DFT results

BaPdGe2 (No. 63) by DFT (r2SCAN) → nearest neighbours (Pd–Ge) 2.52 Å, nearest neighbours (Ba–Ge) 3.39 Å
NaMgTiCl6 (C2/c) by r2SCAN+U → nearest neighbours (Ti–Cl) 2.42 Å, nearest neighbours (Mg–Cl) 2.49 Å, nearest neighbours (Na–Cl) 2.82 Å
RaCuCmSe3 (No. 63) by r2SCAN+rVV10 → nearest neighbours (Cu–Se) 2.46 Å, nearest neighbours (Cm–Se) 2.85 Å, nearest neighbours (Ra–Se) 3.33 Å
RuRhPt (No. 107) by DFT (r2SCAN) → nearest neighbours (Ru–Rh) 2.61 Å, nearest neighbours (Pt–Pt) 2.70 Å
Cr3NiPt12 (No. 123) by DFT (r2SCAN) → nearest neighbours (Ni–Pt) 2.73 Å, nearest neighbours (Pt–Pt) 2.73 Å, nearest neighbours (Cr–Pt) 2.74 Å
epsilon-Mg23Al30 by DFT (r2SCAN) → nearest neighbours (Al–Al) 2.63 Å, nearest neighbours (Mg–Al) 2.81 Å, nearest neighbours (Mg–Mg) 3.08 Å
Y3ZnGa (No. 63) by DFT (r2SCAN) → nearest neighbours (Y–Zn) 3.06 Å, nearest neighbours (Y–Ga) 3.07 Å
ZnGa2TeSe3 (P1) by r2SCAN+rVV10 → nearest neighbours (Ga–Se) 2.42 Å, nearest neighbours (Zn–Se) 2.46 Å, nearest neighbours (Ga–Te) 2.60 Å